Simulation summary

## TiGeSi2O8 (space group P3m1), at 20 GPa
GW (G₀W₀@PBE) results
calculated minimum direct energy gap: 6.957 eV

## CdAgPO4 (space group Cmcm)
MACE-MPA-0+D3(BJ) (machine-learned potential) results
remark: without LO-TO splitting
ω_max(Γ): 1006 cm-1

## TaRuN2 (space group P-6)
PET-OMat-S (machine-learned potential) results
min. optical phonon freq. at Γ (imag. as negative): -130.0 cm-1

## W3FeB8 (space group P3m1)
SevenNet-l3i5 (machine-learned potential) results
shear modulus (VRH average): 110.1 GPa
VRH-averaged elastic modulus E: 296.7 GPa
c11: 475.7 GPa
c12: 249.5 GPa
c13: 220.0 GPa
c33: 605.4 GPa